Calculated properties

compound	symmetry	case	method	remark	substitution energy [eV]
trigonal Pb$_{3}$GeSi$_{3}$C$_{5}$	P3m1, #156	Sb atom occupying a Pb lattice site (site 1 of 3), 1 in 9	GGA-PBE	-	-0.39
AlB2-type zirconium diboride	-	C atom occupying a B lattice site, 1 in 16	GGA-PBE	-	1.86
Re2Al	I4/mmm	Ti substituting for Re, 1 in 18	revPBE	doubtful: it includes the strain energy of another functional's geometry	-0.01
orthorhombic ordered Ge$_{0.25}$Si$_{0.75}$O$_{2}$	Cmmm, #65	B atom occupying a Si lattice site (site 2 of 2), 1 in 6	GGA-PBE	-	4.38
NiAs-type PtBi	P63/mmc	Pb substituting for Bi, 1 in 16	GGA-PBEsol	-	0.04
trigonal GeSi$_{3}$C$_{3}$Sn	P3m1, #156	Ga atom occupying a Ge lattice site, 1 in 4	TPSS	doubtful: it includes the strain energy of another functional's geometry	-0.34
W2SeTe3	Pm	As substituting for Te (site 1 of 6), 1 in 12	r2SCAN+rVV10	doubtful: it includes the strain energy of another functional's geometry	0.66
WMo3N4	P-3m1	Ti substituting for W, 1 in 4	r²SCAN	-	-3.42
rhombohedral ordered Sn$_{0.5}$Ge$_{0.5}$S$_{0.5}$Te$_{0.5}$	R3m, #160	Bi atom occupying a Ge lattice site, 1 in 7	PET-OMAD-S (machine-learned potential)	doubtful: it includes the strain energy of another functional's geometry	0.11
NbMoS4	P-6m2	N substituting for S (next to 3 Nb), 1 in 16	GGA-PBE	doubtful: it includes the strain energy of another functional's geometry	1.24
monoclinic Pt$_{3}$TeS$_{3}$Se$_{2}$	Cm, #8	In atom occupying a Pt lattice site (next to 3 S, 1 Se and 2 Te), 1 in 9	SevenNet-0 (machine-learned potential)	doubtful: it includes the strain energy of another functional's geometry	-0.23
monoclinic zinc sulfide	Cm, #8	Al atom occupying a Zn lattice site (site 2 of 5), 1 in 15	GGA-PBEsol	-	1.14
cubic strontium zirconate	Pm$\bar{3}$m, #221	Ta atom occupying a Zr lattice site, 1 in 8	DFT-LDA	doubtful	1.88
tetragonal ordered AlP$_{0.75}$As$_{0.25}$	P$\bar{4}$m2, #115	Ge atom occupying a P lattice site (site 2 of 2), under +1.5% of biaxial strain in the (001) plane, 1 in 12	MACE-MPA-0 (machine-learned potential)	-	1.86
trigonal ordered Cd$_{0.5}$Hg$_{0.5}$S$_{0.5}$Se$_{0.5}$	P3m1, #156	P atom occupying a Se lattice site, 1 in 9	DFT-LDA	-	1.78
trigonal TaWMo$_{3}$P$_{5}$	P3m1, #156	As atom occupying a P lattice site (site 4 of 5), 1 in 20	PET-OMat-S (machine-learned potential)	-	0.95
rhombohedral MgSnSTe	R3m, #160	Se atom occupying a S lattice site, 1 in 13	DFT-LDA	-	0.30
trigonal InGa$_{2}$PAs$_{2}$	P3m1, #156	Si atom occupying a Ga lattice site (next to 1 As and 3 P), 1 in 8	r²SCAN	doubtful	1.54
SrAlSi	P-6m2	Ga substituting for Al, 1 in 8	r²SCAN	-	-0.23
hexagonal Ta$_{6}$AlSiC$_{4}$	P$\bar{6}$m2, #187	As atom occupying a Si lattice site, 1 in 4	GGA-PBE	-	0.35
Nb3Sb	Pm-3n	As substituting for Sb, 1 in 8	r²SCAN	-	-0.14
trigonal CoAg$_{2}$Al$_{5}$	P$\bar{3}$m1, #164	Zn atom occupying an Al lattice site (next to 3 Ag and 9 Al), 1 in 20	PET-OMat-S (machine-learned potential)	-	-0.03
hexagonal MoSSe	P$\bar{6}$m2, #187	Ta atom occupying a Mo lattice site (next to 6 S), 1 in 8	optB88-vdW	doubtful: it includes the strain energy of another functional's geometry	-0.86
tetragonal HfCoNiSi$_{2}$	I$\bar{4}$m2, #119	Cu atom occupying a Si lattice site, 1 in 10	r2SCAN+rVV10	doubtful: it includes the strain energy of another functional's geometry	2.09